Computed values

Calculations on Sc2CO (space group R-3m) with r²SCAN yield a net magnetic moment of 0.0 μB/atom.
With r²SCAN+rVV10, we obtain for rhombohedral Rb3InAs2 (space group #166) a net magnetic moment of 0.0 μB/atom.
Calculations on tetragonal CeNiN (space group #131) with r²SCAN yield a net magnetic moment of 0.0 μB/atom.
With r²SCAN+rVV10, we obtain for monoclinic Tl4ZrS4 (space group #14) a net magnetic moment of 0.0 μB/atom.
Calculations on AgTaS2 (space group P63/mmc) with r²SCAN+rVV10 yield a net magnetic moment of 0.0 μB/atom.
With r²SCAN, we obtain for Sr4NiPtCu2 (space group P-6m2) a net magnetic moment of 0.0 μB/atom.
Calculations on pyrite-type NiAs2 with r²SCAN yield a net magnetic moment of 0.0 μB/atom.
With GGA-PBE, we obtain for NiAs-type ZrTe a net magnetic moment of 0.0 μB/atom.
With r²SCAN, we obtain for tetragonal SrLa3Cd2 (space group #123) a net magnetic moment of 0.0 μB/atom.
Calculations on tetragonal RbInH4 (space group #88) with r²SCAN yield a net magnetic moment of 0.0 μB/atom.
Calculations on TeCl (space group C2/m) with r²SCAN+D4 yield a net magnetic moment of 0.0 μB/atom.
With r²SCAN, we obtain for cubic ScPd3B (space group #221) a net magnetic moment of 0.0 μB/atom.
Calculations on tetragonal La2SnS4 (space group #122) with r²SCAN+rVV10 yield a net magnetic moment of 0.0 μB/atom.
With r²SCAN, we obtain for Tc3Pt4B5 (space group P-6m2) a net magnetic moment of 0.0 μB/atom.
Calculations on M'-YTaO4 (space group P2/c) with HSE yield a net magnetic moment of 0.0 μB/atom.
Calculations on CaGeO3 (space group C2/c) with r²SCAN+rVV10 yield a net magnetic moment of 0.0 μB/atom.
Calculations on monoclinic PbTeO3 (space group #11) with GGA-PBE yield a net magnetic moment of 0.0 μB/atom.
Calculations on trigonal Cs6O2Te (space group #162) with r²SCAN+rVV10 yield a net magnetic moment of 0.0 μB/atom.
With r²SCAN, we obtain for tetragonal Zn(N3)2 (space group #122) a net magnetic moment of 0.0 μB/atom.
Calculations on tetragonal Pb(SCN)2 (space group #115) with r²SCAN yield a net magnetic moment of 0.0 μB/atom.
With r²SCAN, we obtain for hexagonal Na6ZnO4 (space group #186) a net magnetic moment of 0.0 μB/atom.
With r²SCAN, we obtain for orthorhombic LiAlSiS4 (space group #16) a net magnetic moment of 0.0 μB/atom.
With r²SCAN, we obtain for tetragonal Na2BaSiSe4 (space group #121) a net magnetic moment of 0.0 μB/atom.
Calculations on hexagonal Th3RuAl3Si2 (space group #189) with r²SCAN yield a net magnetic moment of 0.0 μB/atom.
Calculations on half-Heusler LiMgN with vdW-DF3-opt2 yield a net magnetic moment of 0.0 μB/atom.
Calculations on trigonal Ta2BSe2 (space group #164) with optB86b-vdW yield a net magnetic moment of 0.0 μB/atom.
With r²SCAN, we obtain for cubic AgScSeS (space group #216) a net magnetic moment of 0.0 μB/atom.
Calculations on Ta6NbAl (space group I212121) with r²SCAN yield a net magnetic moment of 0.0 μB/atom.
Calculations on Li2MgGa2 (space group I41/amd) with GGA-PBE yield a net magnetic moment of 0.0 μB/atom.
With r²SCAN+rVV10, we obtain for rhombohedral Ge2SbTe2I3 (space group #160) a net magnetic moment of 0.0 μB/atom.
With r²SCAN, we obtain for hexagonal Ti2Pd3Pt3 (space group #194) a net magnetic moment of 0.0 μB/atom.
Calculations on lautite (CuAsS) with r²SCAN+D4 yield a net magnetic moment of 0.0 μB/atom.